First-principles data

1T-TiTe<sub>2</sub> (P-3m1), Bi dopant on a Ti site (Bi<sub>Ti</sub>), 1/9 substitution by v2-sregTM → near-Fermi-level density of states (DOS, window half-width ≈ 0.4 eV) 0.465 states/eV per atom
rhombohedral SnGe<sub>12</sub>Si (R3m), neutral Ge vacancy (V<sub>Ge</sub>) (site 7 of 12), pure-element reservoirs, 42-atom supercell by SG4 (remark: doubtful: it includes the strain energy of another functional's geometry) → formation enthalpy 2.36 eV